First-principles data

CuAl2-type iron distannide | r²SCAN | Vzz at the Fe nucleus -0.73 ×10²¹ V/m² | iron electric field gradient (EFG) asymmetry parameter 0.00 | Vzz at the Sn nucleus -10.8 ×10²¹ V/m² | tin electric field gradient (EFG) asymmetry parameter 0.37
CuGa (C2/m) | r²SCAN | energy width ΔE of the hyperbolic window 0.00 eV | mean imaginary dielectric constant ε₂ due to interband transitions at wavelengths of 800 to 2500 nm 42